Computed values

1. PdPt3Si4 (P-1, triclinic), -3% uniaxial deformation along [100]: r2SCAN meta-GGA average volume per atom 15 Å³ per atom
2. Ti6NbAl5 (P2/m, monoclinic): r2SCAN meta-GGA unit-cell edge length a 4.748 Å, b-axis lattice constant 5.938 Å, cell parameter along the c axis 6.994 Å, mass per unit volume 4.367 g cm⁻³, mean NN distance 2.778 Å, cell angle beta (conventional cell) 96.66 deg
3. InAlTe2 (R3m, rhombohedral): PET-OMAD-S (machine-learned potential) (remark: without LO-TO splitting) ω_max(Γ) 268 cm-1
4. Ni2SSe (I-4m2, tetragonal): HSE06 hybrid DFT (remark: doubtful: it includes the strain energy of another functional's geometry) E − E(P-4m2 ordering) 12.11 meV atom⁻¹
5. Al4As3Sb (R3m, rhombohedral): HSE06 hybrid DFT computed band gap 1.3 eV
6. Lu6Zn4CdSi (Cmmm, orthorhombic): BEEF-vdW (remark: doubtful: it includes the strain energy of another functional's geometry) enthalpy of formation -0.3 eV/atom
7. MgMnCoPt (P-42m, tetragonal), biaxial ε∥ = +1%, (100) plane: r2SCAN meta-GGA net magnetic moment μ 1.3 μB per atom
8. C8H18N2S4 (C2/m, monoclinic): rVV10 mh* (harmonic average over directions) 2.798 m_e